Computed values

Q: What does r²SCAN+SOC give for a potassium substitutional on barium in YBaB12 [Fm-3m] (1 out of 4)?
A: The average DOS within approximately ±0.4 eV of the Fermi level is 0.063 states/eV per atom.

Q: What does GGA-PBEsol give for a neutral oxygen interstitial in FeSnMgF6 [C2] (supercell size: 27 atoms, reference: pure elements)?
A: The formation energy is -1.95 eV.

Task: estimate the r²SCAN+rVV10 result for a neutral vacancy on the yttrium sublattice in In3Sc2YN6 [P4/mmm] (supercell size: 48 atoms, reference: pure elements) (remark: doubtful).
Answer: formation energy 9.84 eV

Q: What does HSE03 give for In substituting for Au (12-fold site) in Sr2Pd5Au5 [Pmmm] (1 in 10)?
A: The average DOS within approximately ±0.4 eV of the Fermi level is 0.266 states/eV per atom.

Task: estimate the PET-OMat-S (machine-learned potential) result for a ruthenium substitutional on nickel in δ-Ni2Al3 (1 out of 12).
Answer: energy of substitution 0.55 eV

Q: What does SevenNet-l3i5 (machine-learned potential) give for the (110) surface of Sc3Pd2Cu [P4/mmm] (9.2 Å film)?
A: The surface formation energy is 0.89 J/m^2.

Q: What does HSE give for NiIrBaAs2 [I-4m2]?
A: The average DOS within approximately ±0.4 eV of the Fermi level is 0.624 states/eV per atom.

Task: estimate the HSE12 result for the (10-10) surface of Sc3Ga4Ge2 [P-62m] (17.8 Å film).
Answer: computed energy gap 0.00 eV

Task: estimate the LAK result for a neutral lithium interstitial in MgSr2S3 [P-3m1] (supercell size: 24 atoms, reference: pure elements) (remark: doubtful: it includes the strain energy of another functional's geometry).
Answer: formation energy 2.02 eV

Q: What does evGW0@PBEsol give for AgBC4N4 [P-43m]?
A: The computed energy gap is 8.18 eV.

Task: estimate the optPBE-vdW result for a neutral vacancy on the copper sublattice in Cu2RhMg [P4/mmm] (supercell size: 32 atoms, reference: pure elements) (remark: doubtful: it includes the strain energy of another functional's geometry).
Answer: formation energy 1.15 eV

Q: What does vdW-DF3-opt1 give for the (11-20) surface of MgLaAu2Zn2 [P-3m1] (4.5 Å film) (remark: doubtful: it includes the strain energy of another functional's geometry)?
A: The surface formation energy is 1.11 J/m^2.